Calculated properties

With DFT (r2SCAN), we obtain for the (100) facet of AgHf₁₄ZrO₃₂ (P1) a surface energy σ of 1.50 J/m2.
With DFT (r2SCAN), we obtain for K2SnCl6 (P21/c) an incompressibility of 11 GPa. Experimentally, K2SnCl6 (Fm-3m) has a bulk modulus of 14.3 GPa.
Calculations on a neutral nitrogen vacancy in KPtN (P4₂/mmc) (N-rich regime) with DFT (r2SCAN) yield a formation energy of 2.85 eV.
Calculations on zircon-type ScAsO₄ with r²SCAN+rVV10 yield a ρ of 4.45 g/cm³, an energy above the lowest-energy combination of other phases of -109 meV atom⁻¹ and an energy of cohesion of 5.61 eV/atom.
With the study of a defect (r²SCAN+rVV10, against HSE06's band edges), we obtain for interstitial hydrogen in Ba₂Cu₂S₃ (C2/m) a defect formation energy E_f (EF at midgap, most favorable chemical potentials) of 0.47 eV.
Calculations on NiW23N48 (C2) with hybrid DFT (HSE06) yield a theoretical bandgap of 0.65 eV.
With derived from a search for surface states (r²SCAN), we obtain for K2NiF4-type Ba₂SnO₄ a fraction of the bulk semilocal band gap retained at the surface of 90 %.
With r²SCAN+U, we obtain for Sr2MnTiO5 (Ima2) a ρ of 4.82 g/cm³ and an energy above the lowest-energy combination of other phases of 42 meV atom⁻¹.
With HSE06 with spin-orbit coupling, we obtain for Bi₂TiO₅ (Cmc2₁) a theoretical bandgap of 3.59 eV.
With DFT (r2SCAN), we obtain for Pu₂Pt₃ (Fdd2) a ρ of 17.12 g/cm³, an energy above the lowest-energy combination of other phases of 41 meV atom⁻¹, an energy of cohesion of 5.70 eV/atom and a N(EF) of 0.80 per eV per atom.
Calculations on Gd₄Co₃Ga₁₆ (P4/mmm) with DFT (r2SCAN) yield a ρ of 8.02 g/cm³, an energy above the lowest-energy combination of other phases of -12 meV atom⁻¹, an energy of cohesion of 3.79 eV/atom and a N(EF) of 0.18 per eV per atom.
With DFT (r2SCAN), we obtain for the (210) facet of TiCoSi (Pnma) a workfunction of 4.62 eV.